First-principles data

With rev-vdW-DF2, we obtain for Al(CH₂CHCH₂)(N(CH₃)₂)* on Al-terminated Ni₂Al₃(101̄1) a Bader net charge Q_ads of -1.44 e, a work-function difference between the surface with and without the adsorbate, one adsorbate per 1.21 nm² of -0.17 eV and a highest adsorbate normal-mode frequency (harmonic approximation) of 2989 1/cm.

With rev-vdW-DF2, we obtain for RhCl(CO)₂ adsorbed on the mixed aluminum/rhodium-terminated (110) face of RhAl already covered with 5.9 chlorine atoms per square nanometer (1.01 nm² of surface per periodic cell) (remark: an adsorbed state may be short-lived) a Bader net charge Q_ads of -1.21 e, a ΔWF on adsorption of 0.38 eV and a highest adsorbate normal-mode frequency (harmonic approximation) of 2027 1/cm.

Calculations on SiMe2(NMe2)2 adsorbed on hydroxylated β-Ga2O3(010), with 5.8 terminal OH and 5.8 bridging OH per nm² (molecularly adsorbed at 0.73 per nm²) with r2SCAN+rVV10 yield a sum of the net atomic Bader charges over the adsorbate of 0.08 e and a VL shift upon adsorption of -0.39 eV.

With r2SCAN+rVV10, we obtain for adsorbed OH on bare Ni(100) (molecularly adsorbed at 1.04 per nm²) a sum of the net atomic Bader charges over the adsorbate of -0.61 e, an adsorbate-induced work-function shift, Δφ of -0.48 eV and an adsorbate magnetic moment, Hirshfeld spin analysis, magnitude of 0.09 μB.

Calculations on (CH₃)₃CN adsorbed on Al-terminated Al₃Ta(110) with 17.2 × 10¹⁴ atoms/cm² of predeposited Al (1.4 nm² of surface per periodic cell) with rev-vdW-DF2 yield a Bader net charge Q_ads of -1.74 e, a ΔWF on adsorption of -0.41 eV and a highest adsorbate normal-mode frequency (harmonic approximation) of 3008 1/cm.

With rev-vdW-DF2, we obtain for Ni(PF₃) adsorbed on Ni-terminated δ-Ni₂Si(100) (axes b < a < c) precovered with 15.3 Si per nm² (1.05 nm² of surface per periodic cell) a Bader net charge Q_ads of -0.51 e, a ΔWF on adsorption of 0.17 eV and a highest adsorbate normal-mode frequency (harmonic approximation) of 828 1/cm.

Calculations on SiH3SiH2 adsorbed on Si-terminated CoSi2(111) precovered with 2.7 Me-amd per nm² (1.49 nm² cell, Me-amd: N,N'-dimethylacetamidinate) with rev-vdW-DF2 (remark: the layer rearranges into a higher form than its reference, and a lower one may exist; the layer has a lower arrangement that the search missed) yield a Bader net charge Q_ads of -0.17 e, a ΔWF on adsorption of 0.44 eV and a highest adsorbate normal-mode frequency (harmonic approximation) of 2157 1/cm.

Calculations on MeOH adsorbed on a free monolayer of MoSe2 (coverage 0.66 per nm², intact) with r2SCAN+rVV10 yield a sum of the net atomic Bader charges over the adsorbate of -0.01 e and a VL shift upon adsorption of -0.18 eV.

With rev-vdW-DF2, we obtain for the CH₃CH₂OH adsorbate on Rh(111) with an existing adlayer of 1.9 C5H4Me per nm² (1.57 nm² of surface per periodic cell) a Bader net charge Q_ads of -0.03 e, a ΔWF on adsorption of -0.14 eV and a highest adsorbate normal-mode frequency (harmonic approximation) of 3331 1/cm.

With rev-vdW-DF2, we obtain for atomic Cl on tetragonal-phase WSi₂(112), Si termination, precovered by 4.8 CH₃ groups per nm² (1.24 nm² of surface per periodic cell) a Bader net charge Q_ads of -0.73 e, a ΔWF on adsorption of 0.32 eV and a highest adsorbate normal-mode frequency (harmonic approximation) of 241 1/cm.

Calculations on SiCl4 adsorbed on Si-terminated PtSi(011) (axes b < a < c) precovered with 5.7 Cl per nm² (1.58 nm² cell) with rev-vdW-DF2 (remark: the surface itself rearranges) yield a Bader net charge Q_ads of 0.00 e, a ΔWF on adsorption of 0.01 eV and a highest adsorbate normal-mode frequency (harmonic approximation) of 592 1/cm.

Calculations on CH₃NC(CH₂)NCH₂ on θ-CuAl₂(101), Al/Cu termination with rev-vdW-DF2 yield a Bader net charge Q_ads of -2.19 e, a work-function difference between the surface with and without the adsorbate, one adsorbate per 1.41 nm² of -0.53 eV and a highest adsorbate normal-mode frequency (harmonic approximation) of 3100 1/cm.

With rev-vdW-DF2, we obtain for adsorbed SiH₃SiHSiH₃ on Si-terminated TaSi₂(101̄2) carrying 6.5 pre-adsorbed I per nm² (1.53 nm² of surface per periodic cell) (remark: the surface itself rearranges; the layer rearranges into a higher form than its reference, and a lower one may exist; an adsorbate has partly split; the search may have missed a lower arrangement of the layer) a Bader net charge Q_ads of -0.16 e, a ΔWF on adsorption of -0.07 eV and a highest adsorbate normal-mode frequency (harmonic approximation) of 2183 1/cm.

Calculations on adsorbed SiH₃CH₃ on the silicon-terminated (110) surface of Mo₃Si already bearing 7.4 CH₃ per square nanometer (1.35 nm² of surface per periodic cell) with rev-vdW-DF2 (remark: the layer rearranges into a higher form than its reference, and a lower one may exist; the layer has a lower arrangement that the search missed) yield a Bader net charge Q_ads of -0.59 e, a ΔWF on adsorption of -0.05 eV and a highest adsorbate normal-mode frequency (harmonic approximation) of 3040 1/cm.

With rev-vdW-DF2, we obtain for MoH2Cp2 adsorbed on Mo(321) precovered with 10.8 H per nm² (1.67 nm² of surface per periodic cell) (remark: an adsorbate's ring lies on the surface, and has nearly left its metal) a Bader net charge Q_ads of -1.29 e, a ΔWF on adsorption of -1.20 eV and a highest adsorbate normal-mode frequency (harmonic approximation) of 3148 1/cm.

Calculations on CoCl adsorbed on the mixed cobalt/silicon-terminated (100) face of CoSi already covered with 8.5 chlorine atoms per square nanometer (1.17 nm² of surface per periodic cell) with rev-vdW-DF2 (remark: the surface itself rearranges; the layer rearranges into a higher form than its reference, and a lower one may exist; an adsorbed state may be short-lived) yield a Bader net charge Q_ads of -0.33 e, a ΔWF on adsorption of 0.37 eV and a highest adsorbate normal-mode frequency (harmonic approximation) of 397 1/cm.

Calculations on EtSH adsorbed on Ge(111), with one Cl on each top Ge atom (coverage 0.80 per nm², intact) with r2SCAN+rVV10 yield a sum of the net atomic Bader charges over the adsorbate of 0.02 e and a VL shift upon adsorption of 0.11 eV.

With rev-vdW-DF2, we obtain for CH₃ adsorbed on Si-terminated RhSi(011) (MnP type, axes b < a < c) carrying 13.9 preadsorbed F per nm² (1.58 nm² of surface per periodic cell) (remark: the surface itself rearranges; the layer rearranges into a lower form than its reference; the layer has a lower arrangement that the search missed; the search may have missed a lower arrangement of the layer; may include a further rebuilding of the surface; the layer is metastable) a Bader net charge Q_ads of -0.55 e, a ΔWF on adsorption of -0.39 eV and a highest adsorbate normal-mode frequency (harmonic approximation) of 3067 1/cm.

Calculations on SiH₂OC(CF₃)(CHC(CF₃)(O)) adsorbed on the Ir(100) surface with rev-vdW-DF2 yield a Bader net charge Q_ads of -0.27 e, a work-function difference between the surface with and without the adsorbate, one adsorbate per 1.86 nm² of 0.07 eV and a highest adsorbate normal-mode frequency (harmonic approximation) of 2967 1/cm.

With rev-vdW-DF2, we obtain for Ta(CH₃)₃(NH₂)Cl₂(ads) on nitrogen-terminated ε-TaN(101̄1) (remark: a bond is so stretched that an adsorbate may be little more than its pieces; a pose with a barely broken bond is lower; some starts fell apart, so it may be short-lived) a Bader net charge Q_ads of -0.98 e and a work-function difference between the surface with and without the adsorbate, one adsorbate per 1.12 nm² of 0.96 eV.

With r2SCAN+rVV10, we obtain for N₂H₄ adsorbed on NH₂/NH₃-terminated GaN(0001), 3 NH₂ and 1 NH₃ per 4 top Ga atoms (molecularly adsorbed at 0.95 per nm²) (remark: the slab has an unscreened polarization field) a sum of the net atomic Bader charges over the adsorbate of 0.01 e and a VL shift upon adsorption of -0.63 eV.

Calculations on CH₃CH₂OH on acac-precovered Ru(0001) (2.5 acac/nm²) (1.59 nm² cell, acac: acetylacetonate) with rev-vdW-DF2 yield a Bader net charge Q_ads of 0.10 e, a ΔWF on adsorption of -0.34 eV and a highest adsorbate normal-mode frequency (harmonic approximation) of 3120 1/cm.

With rev-vdW-DF2, we obtain for CH₃C(C)CH₂ at Al-terminated ZrAl₃(110) (D0₂₃ phase) a Bader net charge Q_ads of -2.20 e, a work-function difference between the surface with and without the adsorbate, one adsorbate per 1.47 nm² of -0.14 eV and a highest adsorbate normal-mode frequency (harmonic approximation) of 3005 1/cm.

Calculations on SiH3N(CH3)2 adsorbed on Si-terminated C54-TiSi2(111) precovered with 8.8 CH3 per nm² (1.36 nm² cell) with rev-vdW-DF2 (remark: the surface itself rearranges; an adsorbed state may be short-lived; it may split as it lands; may include a further rebuilding of the surface) yield a Bader net charge Q_ads of 0.01 e, a ΔWF on adsorption of -0.15 eV and a highest adsorbate normal-mode frequency (harmonic approximation) of 3007 1/cm.